Simulation summary

| Formula | System | Theory | Remark | Result |
|---|---|---|---|---|
| bilayer of α-In2Se3-type In2S3 (fourfold side up) on α-In2Se3-type In2S3 (fourfold side down) midway between AbBcA BaCcB and AbBcA CbAaC stacking | under +4% biaxial strain, stacking listed bottom to top, anions in uppercase | DFT (LDA) | not checked against measurements | E − E(AbBcA BaCcB) 33.10 meV per unit cell; perpendicular distance between facing atomic planes of neighbouring layers 2.823 Å |
| bilayer of α-In2Se3-type Ga2Te3 (fourfold side up) on α-In2Se3-type Ga2Te3 (fourfold side down) in AbBcA AcBbA stacking | sites labeled bottom to top, uppercase for anions and lowercase for cations | HSE06-D3(BJ) on r²SCAN+rVV10 geometries | not checked against measurements; a layer's own planes slip at some shifts, so it may keep its form only by symmetry; sensitive to the layer spacing, which this method didn't relax | E − E(AbBcA BaCcB) 189.96 meV per unit cell |